DFT results

Calculations on W3MoGe2Si6 (space group C2/m) with DFT (PBEsol) yield a bulk modulus of 219 GPa.

With r2SCAN meta-GGA, we obtain for the (11-20) surface of Pt2Ni3Sn4 (space group P3m1) (4.2 Å film) a work function of 4.57 eV.

With HSE03, we obtain for a (100)-oriented surface of ordered Hg0.2Zn0.8Te (space group Imm2, #44) (slab thickness = 4.3 Å) an ionization potential of 5.73 eV.

Calculations on Al4PAsSb2 (space group Pmm2, #25) with r2SCAN meta-GGA yield a lattice constant a of 4.150 Å, a lattice constant b of 8.303 Å and a lattice constant c of 5.888 Å.

Calculations on a (010)-oriented surface of Li2PbGeS3Se (space group Cm, #8) (slab thickness = 18.4 Å) with DFT (PBEsol) yield a surface energy of 0.38 J/m².

With PET-MAD-S 1.6 (machine-learned potential), we obtain for the point defect Te_B in V3B2 (space group P4/mbm, #127) (site fraction 1/12) a substitution energy of 5.20 eV.

With HSE06 hybrid DFT, we obtain for a (010)-oriented surface of Ge3O4 (space group Pbam, #55) (slab thickness = 16.7 Å) an electron affinity of 3.58 eV.

Calculations on the point defect Cl_S in CuIn2AsS2 (space group I-4m2, #119) (site fraction 1/10) with r2SCAN+D4 yield a substitution energy of 0.59 eV.

Calculations on MgHfNiCu (space group F-43m, #216) with DFT-LDA (remark: doubtful: it includes the strain energy of another functional's geometry) yield a formation energy of -0.23 eV per atom.

Calculations on Ni substituting for Pd (site 3 of 3) in Pt3Pd5 (space group R-3m) (1 in 20) with HSE06 hybrid DFT yield a spin polarisation near the Fermi level of -61.41 %, a net spin moment of the cell of 16.79 μB and a largest spin moment on one atom of 1.509 μB.

With DFT-LDA, we obtain for Ta3Ti3In2 (space group I4mm, #107) (remark: doubtful: it includes the strain energy of another functional's geometry) an energy of mixing from Ti3In and Ta3In in the P4/mmm structure of 71.08 meV/atom.

Calculations on a (100)-oriented surface of Sn2MnTe4 (space group C2/m, #12) (slab thickness = 13.5 Å) with HSE12 yield a largest spin moment on one atom of 4.386 μB.

With DFT (PBEsol), we obtain for the neutral point defect V_Te (site 5 of 5) in Sn3Ge5Se3Te5 (space group Pm, #6) (periodic cell with 32 atoms) a mean outward shift of the defect site's first shell of neighbours of -0.462 Å and a largest shift of a host atom of 2.432 Å.

Calculations on the neutral point defect O_i in ZrRh3Ge2 (space group P63/mmc, #194) (36-site supercell, all Δμ = 0 relative to the elemental phases) with SevenNet-l3i5 (machine-learned potential) yield a formation energy of -0.27 eV.

With DFT-LDA, we obtain for Ga5Sb3Se3 (space group Pmm2) (remark: doubtful: it includes the strain energy of another functional's geometry) a formation energy of -0.27 eV per atom.

Calculations on a neutral O vacancy in Ba2TlNbO6 (space group R-3) (30-atom cell) with r2SCAN meta-GGA yield a mean outward shift of the defect site's first shell of neighbours of 0.021 Å and a largest shift of a host atom of 0.618 Å.